[SG4] Ag14GaSn (space group Amm2, no. 38), neutral silver vacancy (site 7 of 7), 32 atoms/cell: density of states within about 0.4 eV of the Fermi level = 0.294 states/eV per atom